DFT results

Cs₂PdTe₂ [Immm]
functional: LAK
electron effective mass: 0.67 mₑ

Fe2As2N3Br3 [P1], on the lattice of Fe2P2N3Br3
functional: HSE06
electron effective mass: 0.84 mₑ

Pb₂ZnO₂Cl₂ [C2/m], with the lattice vectors of Sn₂ZnO₂Cl₂
functional: r²SCAN
electron effective mass: 0.44 mₑ

SrCu₂O₂ [I4₁/amd], biaxially strained by +1% in the (001) plane
functional: PBEsol
electron effective mass: 0.39 mₑ

CH₇N₇O₄ [Pc], biaxially strained by -1% in the (001) plane
functional: rVV10
remark: doubtful
electron effective mass: 5.65 mₑ

boron antimonide [P4₂/mnm], sheared by +3.6% between the [110] and [001] axes
functional: r²SCAN
remark: doubtful
electron effective mass: 0.36 mₑ

P₃Cl₁₄Br [I4/m]
functional: HSE06
electron effective mass: 0.67 mₑ

MgSiAsP [P1], P1 ordering, 58% unlike pairs
functional: r²SCAN
electron effective mass: 0.35 mₑ

C₈H₃₂N₄O₁₆P₄ [I4̄], at a pressure of 4 GPa
functional: HSE06+D3(BJ)
electron effective mass: 1.13 mₑ

Ce2ZrO6 [P-3m1]
functional: optB86b-vdW
remark: doubtful
electron effective mass: 4.30 mₑ

Ca₂MnO₃ [Immm]
functional: PBEsol
electron effective mass: 1.34 mₑ

C₁₂H₈N₂O₄ [P1̄]
functional: rVV10
electron effective mass: 0.93 mₑ

C₄H₉NO₄Se [Pc], at a pressure of 4 GPa
functional: rVV10
electron effective mass: 1.85 mₑ

C₁₃H₁₇Br₂N₅O₂Pt [P1̄]
functional: HSE06+D3(BJ)
remark: doubtful: the cell isn't fully relaxed
electron effective mass: 4.11 mₑ

wurtzite gallium monoarsenide, sheared by +3.6% between the [0001] and [11̄00] axes
functional: PBEsol
electron effective mass: 0.03 mₑ
experiment: unstrained GaAs (cubic, F-43m): electron mass = 0.067 m_e (300 K)

Mg3Zn4Te7 [Cm]
functional: BEEF-vdW
electron effective mass: 0.13 mₑ